Calculated properties

| crystal | space group | theory | remark | ΔE$_{mix}$ vs. R3m MoNb$_{2}$AlC$_{3}$ and R3m MoTa$_{2}$AlC$_{3}$ [meV per atom] |
|---|---|---|---|---|
| ordered MoTa$_{0.5}$Nb$_{1.5}$AlC$_{3}$ | Pm | BEEF-vdW | doubtful: it includes the strain energy of another functional's geometry | -5.186 |